DFT results

crystal  space group  method  remark  formation energy per atom [eV atom⁻¹]
TiMnRhSi  F-43m, #216  RPA@r2SCAN  -  -0.7
Al3P2As  P-4m2, #115  DFT (r2SCAN)  -  -0.7
TiZnGe  P-6m2, #187  DFT (r2SCAN)  -  -0.2
BeCdSn2Sb4  I-42m  DFT (PBEsol)  -  0.0
PbGe7  P3m1, #156  hybrid DFT (HSE06)  doubtful: it includes the strain energy of another functional's geometry  0.1
CdInNO  Pmc21  DFT (PBEsol)  -  -0.5
Zr4GaSi  I422  BEEF-vdW  -  -0.6
Cu2SnS2Se  Imm2, #44  DFT (PBEsol)  -  -0.3
AgTlSnClF5  P1, #1  DFT (r2SCAN)  -  -2.1
ordered Mg0.5Cd0.5S0.5Se0.5  P4/mmm, #123  MS-B86bl  -  -0.9
MoPt3Cu2  P4/mmm  optB88-vdW  -  -0.2
Sn3Sb2  P-3m1, #164  SCAN  -  0.1
CuIrS2  R-3m, #166  DFT (r2SCAN)  -  -0.4
TiAgGa  Amm2, #38  WC  doubtful: it includes the strain energy of another functional's geometry  -0.2
ordered K0.5Rb1.5BrClF2  Amm2, #38  SG4  doubtful: it includes the strain energy of another functional's geometry  -1.8
RbRhF6  R-3m  DFT-LDA  -  -2.0